First-principles data

a single H adatom on Hf(0001)
functional: PBEsol
shortest distance to an Hf atom at the most stable adsorption site: 2.09 Å
adatom z coordinate at its ground-state site, with the clean surface's topmost atom at z = 0: 1.12 Å
magnitude of the Hirshfeld atomic spin population N↑ − N↓ of the adatom at the minimum-energy site: 0.00 μB
hcp−fcc hollow-site energy difference: -0.012 eV